an optimally tuned hybrid (PBE-based) run on NaCuS (P63/mmc) finished: tuned short-range Hartree–Fock exchange fraction = 27.5 %, spread Ω of the Wannier function used in the optimal tuning = 0.63 Å²
r2SCAN, of the electrons alone, at long wavelengths run on CrO3 (Cmcm) finished: linear birefringence = 0.496, real part of the refractive index = 2.033; vs expt.: CrO3 (Ama2): refractive index 1.874 (film, at 564 nm)
r²SCAN run on Rb2PdO2 (Immm) finished: ρ = 5.42 g/cm³, energy above the convex hull of competing phases = 31 meV per atom, cohesive energy per atom = 3.34 eV per atom
anisotropic Eliashberg theory in PBEsol run on MoP (P6_3/mmc) finished: anisotropic Eliashberg Tc = 1.5 K
r²SCAN run on BePdAs (F-43m) finished: net magnetization = 0.00 μB/atom
r²SCAN run on MgSiN2 (Pmc2_1) finished: average volume per atom = 10.6 Å³ per atom
r2SCAN+rVV10 run on MgPb2As2 (R-3m) finished: average volume per atom = 26.2 Å³ per atom
r²SCAN run on TaCsB2O6 (Pmn2_1) finished: ρ = 4.90 g/cm³, cohesive energy per atom = 6.60 eV per atom